DFT-r2SCAN predicts that a zirconium substitutional on hafnium complexed with a magnesium substitutional on hafnium (Zr_Hf–Mg_Hf) in baddeleyite-type HfO₂ (charge state -2) (remark: such values missed their lab check) has an initial-state O 1s core-level binding energy shift relative to the pristine crystal for an atom 0.7 Å from the defect center of -0.89 eV, an initial-state O 1s core-level binding energy shift relative to the pristine crystal for an atom 2.3 Å from the defect center of -0.87 eV, an initial-state ΔEB(O 1s), defective minus perfect crystal, for a single atom 2.4 Å from the defect centre (lower signed value of 2 site types there) of -0.94 eV, an initial-state O 1s core-level binding energy shift relative to the pristine crystal for an atom 2.4 Å from the defect center (higher value of 2 inequivalent site types at that distance) of -0.35 eV, an initial-state contribution to the O 1s XPS binding-energy shift from the pristine crystal, averaged over 2 atoms 2.9 Å from the defect centre of -0.32 eV and an initial-state O 1s core-level binding energy shift relative to the pristine crystal for an atom 3.0 Å from the defect center of -0.36 eV.

DFT-r2SCAN gives an iridium substitutional on zirconium (Ir_Zr) in monoclinic ZrO₂ (charge state -3) (remark: such values missed their lab check) an initial-state O 1s core-level binding energy shift relative to the pristine crystal for an atom 2.8 Å from the defect center of -0.93 eV, an initial-state O 1s core-level binding energy shift relative to the pristine crystal for an atom 3.6 Å from the defect center of -0.53 eV and an initial-state O 1s core-level binding energy shift relative to the pristine crystal for an atom 3.7 Å from the defect center of -0.51 eV.

DFT-r2SCAN gives an yttrium substitutional on lanthanum complexed with a silicon substitutional on lanthanum (Y_La–Si_La) in A-La₂O₃ (charge state +1) (remark: such values missed their lab check) an initial-state O 1s core-level binding energy shift relative to the pristine crystal for an atom 1.1 Å from the defect center of 0.74 eV, an initial-state O 1s core-level binding energy shift relative to the pristine crystal for an atom 1.9 Å from the defect center of 0.46 eV, an initial-state contribution to the O 1s XPS binding-energy shift from the pristine crystal, averaged over 2 atoms 2.7 Å from the defect centre of 0.14 eV, an initial-state contribution to the O 1s XPS binding-energy shift from the pristine crystal, averaged over 2 atoms 2.9 Å from the defect centre of 0.61 eV, an initial-state contribution to the O 1s XPS binding-energy shift from the pristine crystal, averaged over 2 atoms 3.1 Å from the defect centre of 0.14 eV and an initial-state O 1s core-level binding energy shift relative to the pristine crystal for an atom 4.0 Å from the defect center of 0.21 eV.

DFT-r2SCAN predicts that a lanthanum substitutional on zirconium complexed with an aluminum substitutional on zirconium (La_Zr–Al_Zr) in ordered Hf₀.₅Zr₀.₅O₂ (Pc) (polar orthorhombic, layer-by-layer Hf/Zr ordering on (001), defect charge -2) (remark: such values missed their lab check) has an initial-state O 1s core-level binding energy shift relative to the pristine crystal for an atom 1.2 Å from the defect center of -0.75 eV, an initial-state O 1s core-level binding energy shift relative to the pristine crystal for an atom 1.8 Å from the defect center of -0.15 eV, an initial-state O 1s core-level binding energy shift relative to the pristine crystal for an atom 2.2 Å from the defect center of -0.45 eV, an initial-state O 1s core-level binding energy shift relative to the pristine crystal for an atom 2.7 Å from the defect center of -0.46 eV, an initial-state O 1s core-level binding energy shift relative to the pristine crystal for an atom 2.8 Å from the defect center of -0.50 eV and an initial-state contribution to the O 1s XPS binding-energy shift from the pristine crystal, averaged over 2 atoms 2.9 Å from the defect centre of -0.38 eV.